DFT results

Within r²SCAN, a neutral Pt interstitial in MgLaPt4Al2 in R-3m (32-atom cell, from the pure elements) is found to have a formation energy of 0.45 eV. The (001) surface of intermetallic MgAgCu in P4/nmm, no. 129 (slab thickness = 10.0 Å) was studied in HSE (remark: doubtful: it includes the strain energy of another functional's geometry), where its surface formation energy equals 0.92 J/m². Ru substituting for Sn (RuSn) in A15 Ta3Sn (1 in every 8 substituted) was studied in HSE, where its D(E) averaged from about 0.4 eV below to about 0.4 eV above EF equals 0.738 states/eV per atom. Within GGA-PBEsol, Hf substituting for Y (HfY) in intermetallic SrY2Sn9 in P4/mmm, no. 123 (1 in every 4 substituted) is found to have a D(E) averaged from about 0.4 eV below to about 0.4 eV above EF of 0.502 states/eV per atom. magnesium manganese selenide (Mg2MnSe3) in Imm2, no. 44 was studied in PBEsol+SOC (remark: not the ground state), where its max. atomic spin moment ms equals 4.298 μ_B and its highest atom-resolved orbital moment mL in absolute value equals 0.012 μ_B. Within mBEEF, intermetallic Mo2W2Pd7Pt in Pmm2, no. 25 is found to have a D(E) averaged from about 0.4 eV below to about 0.4 eV above EF of 0.582 states/eV per atom. Within GGA-PBEsol, Bi substituting for S (BiS) in CuCNS in P63mc, no. 186 (1 in every 8 substituted) (remark: doubtful) is found to have a total spin magnetic moment of the cell of 0.158 μ_B and a max. atomic spin moment ms of 0.016 μ_B. A neutral V-on-P antisite in a sheet of VPO5 (28-atom cell) was studied in HSE12s, where its IP equals 9.16 eV.